| formula | symmetry | system | method | remark | result |
|---|---|---|---|---|---|
| In₂N₅Sc₃ | I4/mmm | ε_biax = +1% in the (001) plane | RPBE | - | energy relative to the unstrained cell 2.125 meV/atom; mean in-plane stress, positive in tension 2.832 GPa |
| NdRh3C | Pm-3m | +1.5% biaxial strain in the (001) plane | PBEsol | - | energy relative to the unstrained cell 6.060 meV/atom; mean in-plane stress, positive in tension 4.500 GPa |
| Ti6BSi2 | P-62m | +4.5% shear strain between [1-100] and [0001] | PW91 | doubtful: it includes the strain energy of another functional's geometry | energy relative to the unstrained cell 11.17 meV/atom |
| CuNiSe₂ | P3m1 | ε_biax = +2% in the (0001) plane | PET-OMat-S (machine-learned potential) | - | energy relative to the unstrained cell 6.749 meV/atom; mean in-plane stress, positive in tension 2.833 GPa |
| GaN₂OP | Cm | ε_biax = -1.5% in the (001) plane | SevenNet-0 (machine-learned potential) | - | energy relative to the unstrained cell 5.489 meV/atom; mean in-plane stress, positive in tension -4.870 GPa |
| BiI₄Li | Imma | ε_biax = -1% in the (001) plane | r²SCAN | - | energy relative to the unstrained cell 0.632 meV/atom; mean in-plane stress, positive in tension -0.236 GPa |
| AgAu₂Sn | Amm2 | +1.5% [001] uniaxial strain | MACE-MPA-0 (machine-learned potential) | - | energy relative to the unstrained cell 0.313 meV/atom; uniaxial stress, positive in tension 0.307 GPa |
| Pt₃SSe₄Te | - | freestanding sheet, uniaxially strained by -0.8% along a shortest lattice vector | GFN1-xTB (tight binding) | - | energy relative to the unstrained cell 0.318 meV/atom; uniaxial stress, positive in tension -0.313 N/m |